Li3As (space group Immm) / HSE06 hybrid DFT / theoretical band gap Eg 1.76 eV
Pd₂NiZn (space group P4/mmm), neutral missing palladium atom, 32-atom supercell, referenced to the pure elements / r2SCAN meta-GGA (remark: doubtful) / defect formation enthalpy ΔHf 1.15 eV
AlP₃ (space group R3̄m), (101̄1) surface, film 10.2 angstroms in thickness / HSE06 hybrid DFT / theoretical band gap Eg 1.15 eV
FeTi₂O₅ (space group Cmcm), (001) surface, film 20.0 angstroms in thickness / DFT (PBEsol) / maximum atom-resolved spin moment 3.423 μ_B
ordered PtSSe₀.₅Te₀.₅ (space group P3m1) / r2SCAN+D3(BJ) / unit-cell edge length a 3.709 Å / unit-cell parameter c 20.99 Å
Mn₃Fe₃Co₂Ni₄ (space group P4mm) / DFT (PBEsol) / incompressibility 230 GPa
Fe₃Co₃NiPt (space group C2/m) / r2SCAN meta-GGA / DOS within ~0.4 eV of EF 0.737 states/eV per atom / spin polarisation of the electronic states near the Fermi level -66.60 % / maximum atom-resolved spin moment 3.109 μ_B
Ba3RaTe4 (space group Pm-3m) / HSE06 hybrid DFT / incompressibility 30 GPa
NbWMo2Si8 (space group I4/mmm), neutral W-on-Mo antisite, 24-atom cell / r2SCAN meta-GGA / mean outward displacement of first-shell atoms from the defect site 0.003 Å / maximum atomic displacement in the host lattice 0.004 Å
ScHf₂ZrN₄ (space group P2/m) / HSE06 hybrid DFT / DOS within ~0.4 eV of EF 0.243 states/eV per atom
ordered Ag₂Mo₀.₅W₀.₅O₄ (space group F4̄3m) / DFT (PBEsol) / theoretical band gap Eg 1.65 eV
Au8ZnAl2 (space group P-1), (100) surface, 9.0 Å film / r2SCAN+SOC (remark: doubtful: the cells may differ in a second way, such as a distortion that only some of them made, so their differences needn't come from the stated change) / work function 4.69 eV
Sr₅SnSe₆ (space group C2/m), (010) surface, film 19.6 angstroms in thickness / TM / IP 3.55 eV
Ti₂Sn (space group I4/mmm) / DFT (PBEsol) / DOS within ~0.4 eV of EF 1.000 states/eV per atom
HfTiSb (space group P4/nmm), Sn substituting for Sb, 1 in 8 / r2SCAN meta-GGA / DOS within ~0.4 eV of EF 0.590 states/eV per atom
Ti₂InN (space group R3̄m) / DFT-LDA / DOS within ~0.2 eV of EF 0.629 states/eV per atom / average vF 2.395 10⁵ m/s
zinc-blende InAs (space group F4̄3m), titanium incorporated on the indium sublattice, 1 in every 16 substituted / r2SCAN meta-GGA / unit-cell edge length a 6.095 Å / mean dopant-site bond length (CN = 4) 2.528 Å / relative change in mean atomic volume -0.671 %
La₃MnGaS₇ (space group P6₃), selenium incorporated on the sulfur sublattice (site 1 of 3), 1 in every 14 substituted / r2SCAN meta-GGA (remark: not the ground state) / unit-cell edge length a 10.29 Å / unit-cell parameter c 6.140 Å / mean dopant–nearest-neighbour distance 2.333 Å / relative change in mean atomic volume 1.301 %
CsRbPdH₂ (space group Cmcm) / DFT (PBEsol) / incompressibility 15 GPa
ordered Sn₀.₂₅Ge₀.₇₅Se₀.₁₂₅Te₀.₈₇₅ (space group P1), bismuth incorporated on the tellurium sublattice (site 3 of 7), 1 in every 14 substituted / SOGGA11 / theoretical gap between the highest occupied and lowest unoccupied levels 0.000 eV
Mn₂ZnC (space group R3̄m), (112̄0) surface, film 4.2 angstroms in thickness / DFT (PBEsol) / DOS within ~0.2 eV of EF 0.644 states/eV per atom / spin polarisation of the electronic states near the Fermi level -19.07 % / maximum atom-resolved spin moment 2.386 μ_B
LaPt₂Ge (space group Pnma), (100) surface, film 3.8 angstroms in thickness / HISS / work function 3.63 eV
Zr₂CoSi₂ (space group C2/m), (010) surface, film 3.8 angstroms in thickness / HSE06 hybrid DFT / work function 4.20 eV
Ru₂PtAg (space group R3m), (112̄0) surface, film 4.1 angstroms in thickness / PET-OMAD-S (machine-learned potential) / surface energy γ 2.41 J m-2
BaZnTiSe₄ (space group P4/nbm) / mBEEF (remark: doubtful: it includes the strain energy of another functional's geometry) / ΔEf -1.39 eV atom⁻¹
CsRbTlBi, slab cut parallel to the (010) plane, thickness ≈ 9 Å, indices referred to the ordered cell, Na substituted for the outermost Rb / DFT (PBEsol) / mean nearest-neighbor separation 3.290 Å / z_max − z_min of the atomic positions 8.520 Å / first-neighbor distance from a substitutional site to the film's host atoms 3.034 Å
BeGaAlSe4 (space group I-4), Pb substituting for Al, 1 in 8 / vdW-DF-cx (remark: doubtful: it includes the strain energy of another functional's geometry) / substitutional energy 2.42 eV
Sr₂MgGa₃Sn₄ (space group P4̄m2), neutral strontium on the tin site (site 2 of 3), 30-atom supercell, referenced to the pure elements / r2SCAN+SOC (remark: doubtful: it includes the strain energy of another functional's geometry) / defect formation enthalpy ΔHf -0.03 eV
Li2AgAsS4 (space group I-42m), (100) surface, 8.3 Å film / r2SCAN meta-GGA / IP 5.92 eV
Ge₂C₃ (space group Cm) / r2SCAN meta-GGA / average volume per atom 10.7 Å3/atom
Ta5Ni8 (space group R-3m), (10-11) surface, 4.1 Å film / r2SCAN+rVV10 / DOS within ~0.2 eV of EF 1.155 states/eV per atom
Al2B4PAs5 (space group Cm) / vdW-DF2 / theoretical largest energy gap near the Fermi level 0.797 eV / theoretical gap between the highest occupied and lowest unoccupied levels 0.797 eV